First-principles data

## hcp-Ru STGB (10-11)[1-210] with Cl solute, substituted for the most compressed Ru atom, one solute atom per 0.66 nm² of grain boundary
r²SCAN results
remark: this method missed its lab check
segregation energy from substitutional solution in bulk ruthenium (negative when the solute is bound): -0.69 eV